1. ordered Ge₀.₁₂₅Si₀.₈₇₅ (Amm2, #38): DFT (r2SCAN) lowest optical phonon at the zone centre (negative if imaginary) 91.91 cm⁻¹
2. Ta3Mo2C5 (Immm): DFT-PBE lowest optical phonon at the zone centre (negative if imaginary) 93.35 cm⁻¹
3. SnTi₂PbO₆ (P4/mmm, #123): MACE-MPA-0+D3(BJ) (machine-learned potential) lowest optical phonon at the zone centre (negative if imaginary) -177.3 cm⁻¹
4. NaHfAl4 (Pm): PET-MAD-S 1.6 (machine-learned potential) lowest optical phonon at the zone centre (negative if imaginary) 70.63 cm⁻¹
5. InGaCuO4 (R3m): DFT-PBE lowest optical phonon at the zone centre (negative if imaginary) 90.02 cm⁻¹
6. GeSSe, sheet: DFT (LDA) lowest optical phonon at the zone centre (negative if imaginary) 73.38 cm⁻¹
7. B32 InNa: DFT-PBE lowest optical phonon at the zone centre (negative if imaginary) 90.36 cm⁻¹
8. InSb, +1.5% (001) biaxial strain: DFT-PBEsol lowest optical phonon at the zone centre (negative if imaginary) 171.5 cm⁻¹